| Compound | Symmetry | System | Functional | Remark | Highest zone-center phonon [cm⁻¹] |
|---|---|---|---|---|---|
| InAlPSb | Pmm2 | fixed InAlAsSb cell | HSE06 | without LO-TO splitting | 369 |
| MgRhSi | P6̄2m | - | PET-MAD-S 1.6 (machine-learned potential) | without LO-TO splitting | 364 |